- clean Mo(110) compared with amorphous SiO2 with an OH density of 4.1 nm⁻², initial uptake of MoCl5 after the inhibitor pentanenitrile (100 Pa; a full layer wherever it stays), precursor partial pressure 10 Pa: transition-state theory on rev-vdW-DF2//r2SCAN+rVV10 (no better than guessing on published processes) (remark: this method missed its lab check on sticking probabilities; first steps on ideal surfaces, not a film's selectivity; one patch of a glass that a learned potential made; the slab has a lower form; this approach missed its lab check on selectivity; uptake on Mo(110) may be too high; uptake on SiO2 may be too low) log10 of the uptake rate on Mo(110) over that on SiO2 (250 °C) 1.9